{"compound": "O vacancy with added 2 H near the interface of orthorhombic Hf0.5Zr0.5O2(100) on amorphous SiO2", "system": "d = 0.3 Å from interface 1, in the o-Hf0.5Zr0.5O2 region", "method": "HSE", "remark": "one site in one model; the passivant doesn't stay bonded at the defect; this method missed its lab check", "trap level Et(+4/+2) referenced to EV of orthorhombic Hf0.5Zr0.5O2 [eV]": 2.81}